Computed values

| crystal | symmetry | functional | K$_{0}$ [GPa] |
|---|---|---|---|
| cubic Lu$_{6}$Al$_{2}$N | Fm$\bar{3}$m | DFT-r2SCAN | 74 |